Within DD-r²SCAN, Tc at the Hf position in m-HfO2 (spin-polarized, total moment 2 μB at charge state -1 and 1 μB at charge state -2) (remark: such values missed their lab check) is found to have a vertical transition energy for radiative electron capture, initial charge state -1 of 0.33 eV and a vertical optical transition energy for electron ionization at q = -2 of 2.10 eV.
Within DFT-r2SCAN, a defect pair of a magnesium atom occupying a silicon lattice site and a vacancy on the nitrogen sublattice (MgSi–VN) in beta-Si₃N₄ (P6₃/m, No. 176) (N sublattice position coordinated by 3 Si atoms, mean separation 1.73 Å, total spin magnetization 1 μB (charge state 0), 0 μB (charge state -1)) (remark: one charge is never the lowest (negative U); such energies were too low in their lab check) is found to have a vertical transition energy for radiative electron capture, initial charge state 0 of 3.07 eV and a vertical photoionisation energy for hole release from charge state 0 of 1.92 eV.